DFT results

Q: What does vdW-DF2 give for a neutral S vacancy (site 4 of 4) in ZnS (R3m) (32-atom cell, Zn-rich) (remark: doubtful: it includes the strain energy of another functional's geometry)?
A: The formation energy is 1.02 eV.

Q: What does PBEsol give for the (010) surface of Ta2O5 (Cmmm) (19.5 Å film)?
A: The electron affinity is 4.75 eV.
As measured, Ta2O5 (phase not stated) has an electron affinity of 3.3 eV.